Calculations on BiCmO$_3$ (space group C2/m) with r2SCAN shifted to the HSE06 gap yield an E$_{onset}$ (direct absorption, α = 1/μm) of 3.26 eV, a computed offset of the absorption onset above the band gap of 0.32 eV, an E$_{onset}$ (direct absorption, α = 10/μm) of 4.34 eV, an optical absorption coefficient for vertical transitions at a wavelength of 589 nm of 0.00 per μm and an ideal PCE at 0.5 μm absorber thickness (direct transitions only) of 2.5 %.

With r2SCAN shifted to the HSE06 gap, we obtain for ZnV2O6 (space group C2/c) an E$_{onset}$ (direct absorption, α = 1/μm) of 3.82 eV, a computed offset of the absorption onset above the band gap of 0.20 eV, an E$_{onset}$ (direct absorption, α = 10/μm) of 3.94 eV, an optical absorption coefficient for vertical transitions at a wavelength of 589 nm of 0.00 per μm and an ideal PCE at 0.5 μm absorber thickness (direct transitions only) of 0.3 %.

Calculations on SrBi$_2$O$_3$(TeO$_3$) (space group R3) with r2SCAN shifted to the HSE06 gap + SOC yield an E$_{onset}$ (direct absorption, α = 1/μm) of 3.30 eV, a computed offset of the absorption onset above the band gap of 0.18 eV, an E$_{onset}$ (direct absorption, α = 10/μm) of 3.30 eV, an optical absorption coefficient for vertical transitions at a wavelength of 589 nm of 0.00 per μm and an ideal PCE at 0.5 μm absorber thickness (direct transitions only) of 2.1 %.

Calculations on Fr$_4$TlCl$_5$ (space group I4) with r2SCAN shifted to the HSE06 gap + SOC yield an E$_{onset}$ (direct absorption, α = 1/μm) of 4.80 eV, a computed offset of the absorption onset above the band gap of 0.02 eV, an E$_{onset}$ (direct absorption, α = 10/μm) of 4.80 eV, an optical absorption coefficient for vertical transitions at a wavelength of 589 nm of 0.00 per μm and an ideal PCE at 0.5 μm absorber thickness (direct transitions only) of 0.0 %.

With r2SCAN shifted to the HSE06 gap + SOC, we obtain for K$_3$PbMg$_2$Cl$_9$ (space group P$\bar{3}$m1) an E$_{onset}$ (direct absorption, α = 1/μm) of 4.60 eV, a computed offset of the absorption onset above the band gap of 0.33 eV, an E$_{onset}$ (direct absorption, α = 10/μm) of 4.61 eV, an optical absorption coefficient for vertical transitions at a wavelength of 589 nm of 0.00 per μm and an ideal PCE at 0.5 μm absorber thickness (direct transitions only) of 0.0 %.

Calculations on RaFe2(P2O7)2 (space group P-1) with r2SCAN+U shifted to the HSE06 gap yield an E$_{onset}$ (direct absorption, α = 1/μm) of 4.18 eV, a computed offset of the absorption onset above the band gap of 0.06 eV, an E$_{onset}$ (direct absorption, α = 10/μm) of 4.29 eV, an optical absorption coefficient for vertical transitions at a wavelength of 589 nm of 0.00 per μm and an ideal PCE at 0.5 μm absorber thickness (direct transitions only) of 0.0 %.

Calculations on KCoScCl6 (space group C2) with r2SCAN+U+rVV10 shifted to the HSE06 gap yield an E$_{onset}$ (direct absorption, α = 1/μm) of 4.59 eV, a computed offset of the absorption onset above the band gap of 0.11 eV, an E$_{onset}$ (direct absorption, α = 10/μm) of 5.18 eV, an optical absorption coefficient for vertical transitions at a wavelength of 589 nm of 0.00 per μm and an ideal PCE at 0.5 μm absorber thickness (direct transitions only) of 0.0 %.

Calculations on YBi3O6 (space group R-3) with r2SCAN shifted to the HSE06 gap yield an E$_{onset}$ (direct absorption, α = 1/μm) of 3.61 eV, a computed offset of the absorption onset above the band gap of 0.11 eV, an E$_{onset}$ (direct absorption, α = 10/μm) of 4.02 eV, an optical absorption coefficient for vertical transitions at a wavelength of 589 nm of 0.00 per μm and an ideal PCE at 0.5 μm absorber thickness (direct transitions only) of 0.8 %.